First-principles data

* (101)-oriented alpha-cristobalite SiO₂ with 4.9 Q3 Si-OH surface sites per nm², band of the Si-O stretch of OH bonded to Si (mixed with the bend of OH bonded to Si; motion of the slab's own bonds; 8 modes per cell) at the reacting site before the step O-H* + HfCl4 → O-HfCl3* + HCl, 1.6 nm² cell: rev-vdW-DF2 mean length of the stretching bonds 1.644 Å